DFT results

Within scalar-relativistic PBE0, an isolated H⁰–V⁰ atom pair (CM-frame energies, classical scattering off the repulsive wall of the lowest electronic state found) (remark: not checked against measurements) is found to have a cross section for momentum transfer at an energy of 100 eV of 0.785 Å², a cross section for momentum transfer at an energy of 300 eV of 0.354 Å², a cross section for momentum transfer at an energy of 1000 eV of 0.113 Å² and a cross section for momentum transfer at an energy of 3000 eV of 0.0309 Å².

Within scalar-relativistic MP2, an isolated S⁰–Fe⁰ atom pair (CM-frame energies, classical scattering off the repulsive wall of the lowest electronic state found) (remark: not checked against measurements; far from CCSD(T), as second order isn't enough) is found to have a cross section for momentum transfer at an energy of 100 eV of 2.84 Å², a cross section for momentum transfer at an energy of 300 eV of 1.77 Å², a cross section for momentum transfer at an energy of 1000 eV of 0.901 Å² and a cross section for momentum transfer at an energy of 3000 eV of 0.420 Å².

an isolated Re⁰–Pb⁰ atom pair (CM-frame energies, classical scattering off the repulsive wall of the lowest electronic state found) was studied in scalar-relativistic PBE0 (remark: not checked against measurements), where its cross section for momentum transfer at an energy of 100 eV equals 6.04 Å², its cross section for momentum transfer at an energy of 300 eV equals 3.95 Å², its cross section for momentum transfer at an energy of 1000 eV equals 2.32 Å² and its cross section for momentum transfer at an energy of 3000 eV equals 1.35 Å².

an isolated N⁰–Si⁰ atom pair (CM-frame energies, classical scattering off the repulsive wall of the lowest electronic state found) was studied in scalar-relativistic CCSD(T) (remark: not checked against measurements; the basis may hold a barely bound electron too tightly), where its cross section for momentum transfer at an energy of 3000 eV equals 0.156 Å².

an isolated N⁰–Pd⁰ atom pair (CM-frame energies, classical scattering off the repulsive wall of the lowest electronic state found) was studied in scalar-relativistic LDA (remark: not checked against measurements), where its cross section for momentum transfer at an energy of 100 eV equals 2.43 Å², its cross section for momentum transfer at an energy of 300 eV equals 1.50 Å², its cross section for momentum transfer at an energy of 1000 eV equals 0.769 Å² and its cross section for momentum transfer at an energy of 3000 eV equals 0.345 Å².

Within scalar-relativistic Hartree-Fock, an isolated Ag⁰–Hg⁰ atom pair (CM-frame energies, classical scattering off the repulsive wall of the lowest electronic state found) (remark: not checked against measurements) is found to have a cross section for momentum transfer at an energy of 100 eV of 5.85 Å², a cross section for momentum transfer at an energy of 300 eV of 3.77 Å², a cross section for momentum transfer at an energy of 1000 eV of 2.15 Å² and a cross section for momentum transfer at an energy of 3000 eV of 1.21 Å².

an isolated Pd⁰–Cs⁰ atom pair (CM-frame energies, classical scattering off the repulsive wall of the lowest electronic state found) was studied in scalar-relativistic CCSD(T) (remark: not checked against measurements), where its cross section for momentum transfer at an energy of 100 eV equals 5.34 Å² and its cross section for momentum transfer at an energy of 300 eV equals 3.56 Å².

Within scalar-relativistic ωB97M-V, an isolated pair of neutral He and Ar atoms (lowest electronic state found, classical scattering by the repulsive part of the potential, by centre-of-mass energy) (remark: the same calculation in r2SCAN missed its lab check on noble gases' repulsion below 80 eV) is found to have a cross section for momentum transfer at an energy of 100 eV of 1.28 Å², a cross section for momentum transfer at an energy of 300 eV of 0.565 Å², a cross section for momentum transfer at an energy of 1000 eV of 0.190 Å² and a cross section for momentum transfer at an energy of 3000 eV of 0.0552 Å².